Simulation summary

| Crystal | System | Theory | Remark | Shortest bond from adsorbate O to surface La [Å] | Shortest hydrogen bond (O-H···O, from the adsorbate's H to the acceptor) [Å] | Largest change in O-H bond length on adsorption [Å] |
|---|---|---|---|---|---|---|
| H2O on hydroxylated h-La2O3(0001) (10.0 OH/nm²) | coverage 0.83 per nm², intact | r2SCAN+rVV10 | one of several forms of this termination; the surface is metastable, as it has a lower form | 2.81 | 1.41 | 0.113 |